[r2SCAN+rVV10] C28H26N4O8 in P-1: average partial charge on carbon by Bader partitioning = 0.39 e, average partial charge on hydrogen by Bader partitioning = 0.17 e, average partial charge on oxygen by Bader partitioning = -1.25 e, average partial charge on nitrogen by Bader partitioning = -1.34 e
[r2SCAN+rVV10] C12H10Br2FeN2O6 in P21/c: formation energy = -0.4 eV/atom